We ran GGA-PBE on Vac_Al^× (site 1 of 3) in Al3 O6 Y1 (space group R3) (supercell size: 40 atoms) and found that its total spin moment per cell is 2.999 μB and its largest on-site spin moment is 0.349 μB. We ran GGA-PBEsol on Vac_N^× (site 2 of 4) in α-trisilicon tetranitride (supercell size: 28 atoms) and found that its total spin moment per cell is 1 μB and its largest on-site spin moment is 0.103 μB. When Vac_Ge^× (site 1 of 3) in Ge3 N4 O2 Si1 (space group P1) (supercell size: 30 atoms) is calculated with GGA-PBE (remark: doubtful: the moment doesn't fit the electron count, so bands are partly filled on this k-mesh), the total spin moment per cell is 2.992 μB and the largest on-site spin moment is 0.593 μB. When Bi_Ge (site 1 of 3) in Ge3 O8 Si1 (space group Pmmm) (1 out of 9) is calculated with mBJ (remark: doubtful), the total spin moment per cell is 0.333 μB and the largest on-site spin moment is 0.086 μB.